First-principles data

Q: What does HSE06 on r2SCAN geometries give for an O atom (bonded to 1 In and 2 Ga; 3.34 Å from the defect) at interstitial H (charge +1; as a hydroxyl; nearest metals Ga at 2.5 Å, Ga at 2.6 Å, Zn at 2.6 Å, In at 2.7 Å and Ga at 2.9 Å) in low-density a-InGaZnO$_{4}$ model with ρ = 5.24 g·cm⁻³ (remark: such values missed their lab check; a learned potential made the glass)?
A: The quadrupole coupling C_Q of ¹⁷O is 4.77 MHz.